- SiO2/Si(001) stack under +1.5% biaxial strain (tensile), Si atom (bonded to 1 H at 1.68 Å and 4 Si at 2.35 to 2.51 Å; bonded to the added H; 7.8 Å into the Si from the other interface) at interstitial H (charge -1; 8.8 Å into the Si from the interface) in a stack: HSE06 ΔSCF (remark: atoms' shifts narrowly missed their lab check; one small model of the interface; the frozen core made Si's shifts 12% too large in test molecules) core-level Si 2p binding-energy shift (relative to the mean line inside the Si without the defect) -0.49 eV
- low-cristobalite SiO2(101) (single-silanol coverage: 4.9 nm⁻²), band of the bend of OH bonded to Si (mixed with the Si-O stretch of OH bonded to Si; the lower in wavenumber of 2 such; 3 modes per cell) at the reacting site after the step O-H* + Hf(OiPr)4 → O-Hf(OiPr)3* + iPrOH, cell area 1.6 nm²: rev-vdW-DF2 (remark: not checked against measurements; the product may have lower forms) infrared intensity (per cell, field normal to the surface) 150 km/mol
- second intermediate in the aqueous cleavage of the Ti-O bond of Ti(OH)3-OTi(OH)3 (a cluster model of TiO2) by oxalic acid, 3 further explicit waters, etchant at 1 mol/L, a path on which the metal first binds the new group; at this point: with the bond whole and a new group other than water on the metal: ωB97M-V/SMD//B3LYP-D4 Ti-O Wiberg bond order (bond to the leaving group) 0.82, intrinsic atomic orbital charge on the central Ti 1.48 e, intrinsic atomic orbital charge on the leaving O -0.67 e
- the reaction Si3H8* → SiH3SiH2* + SiH3* on Si-terminated NbSi2(10-12) precovered with 7.8 CH3O per nm², 1.53 nm² cell: r2SCAN+rVV10//rev-vdW-DF2 (remark: the same calculation in rev-vdW-DF2 missed its lab check on clean surfaces' barriers; the surface itself rearranges; only an estimate, as no saddle converged) energy of the transition state relative to the gas-phase reactant 2.45 eV
- monoclinic gallium sesquioxide, potassium incorporated on the gallium sublattice, Ga sublattice position coordinated by 4 O atoms, mean separation 1.84 Å, total spin magnetization 4 μB (charge state +2), 3 μB (charge state +1), metastable state of the +1 defect: DD-r2SCAN (remark: the same atoms are lower as another defect; the spin is unsure; the host also self-traps holes; such values missed their lab check) vertical photoionization energy (hole release from charge +2) 2.44 eV
- substitutional S on the O site near the interface of amorphous HfO2 on monolayer MoS2, layer: amorphous HfO2, distance from interface 2: 0.9 Å, bonded atoms: 3 Hf: TASK (remark: one site in one model; one charge is only metastable; a nearby site is lower; a lower state of another sort isn't counted; includes a wider rearrangement of the stack; the same calculation in HSE06 missed its lab check) transition level above valence band of monolayer MoS2 (+2/+1) 2.10 eV
- α-aluminum(III) oxide, yttrium–vacancy defect pair (Y_Al–V_O), charge -1, spin 1/2, about C1 symmetry, nucleus: Al with 5 O at 1.87 to 2.05 Å, 3.03 Å from the atom with the most spin: PBEsol on HSE06 geometries (remark: the isotropic part lacks core polarization) isotropic ²⁷Al hyperfine coupling a -57.0 MHz, axial ²⁷Al hyperfine coupling b (A∥ = a + 2b) -1.91 MHz
- (100) surface of HfF4, ligand transfer F* + AlCl(CH3)2 → Cl* + AlF(CH3)2, which hands Cl to a top Hf atom (originally bonded to 6 F; already with 1 Cl in place of as many F), 1.52 nm² surface cell: RPBE//r2SCAN+rVV10 (remark: r2SCAN+rVV10 missed its lab check on barriers; a higher saddle may lie on the way; a lower path may exist; the saddle may be that of another motion) activation barrier (from the adsorbed state) 0.60 eV, transition-state energy (relative to the separated reactants) 0.20 eV, reverse barrier (from the adsorbed products) 0.12 eV, overall barrier (largest rise from any state to a later one, desorption included) 1.14 eV
- wurtzite aluminium nitride (space group P63mc), calcium–vacancy defect pair (Ca_Al–V_N), charge +1, spin 1/2, about Cs symmetry, nucleus: N with 4 Al at 1.85 to 1.91 Å, 1.85 Å from the atom with the most spin, mean of 2 alike: PBEsol on HSE06 geometries isotropic ¹⁴N hyperfine coupling a 7.19 MHz, axial ¹⁴N hyperfine coupling b (A∥ = a + 2b) 1.81 MHz, quadrupole coupling eQVzz/h of ¹⁴N 0.43 MHz, net spin on the atom (in its Voronoi cell) 0.036 electrons
- bond-breaking step CH3OH* → CH2OH* + hydrogen adatom on rhodium (111) with a preadsorbed PF3 density of 3.0 nm⁻², surface cell area 1.01 nm²: harmonic transition-state theory on optB88-vdW//rev-vdW-DF2 (remark: the same calculation in rev-vdW-DF2 missed its lab check on clean surfaces' barriers; any barrier to entering the layer is left out) log10 of the reaction probability per collision from the gas (300 °C, if the layer doesn't block it) -2.5
- Ir(CH2CHCH2)3(ads) → Ir(CH2CHCH2)2(CH2CHCH)(ads) + H(ads) on Ir(111) at an O precoverage of 7.4 nm⁻², surface cell area 1.61 nm²: r2SCAN+rVV10//rev-vdW-DF2 (remark: the same calculation in rev-vdW-DF2 missed its lab check on clean surfaces' barriers; the barrier may be too low, as DFT didn't follow the whole path; the clean surface was searched harder than the layer; it binds differently on the clean surface) energy of the transition state less that on the clean surface, both relative to the gas 0.82 eV
- layer-ordered La-doped monoclinic HfO2 (P21/c), dopants on 12.5% of the cation sites filling adjacent cation planes in turn normal to the polar phase's a axis, with compensating vacancies on 3.12% of the O sites, supercell of Hf28La4O62, σ_ij = 0 for all components: r2SCAN+rVV10 mean static permittivity (at fixed strain) 19.3, lowest principal static permittivity (at fixed strain) 15.9, middle principal static permittivity (at fixed strain) 20.1, highest principal static permittivity (at fixed strain) 21.9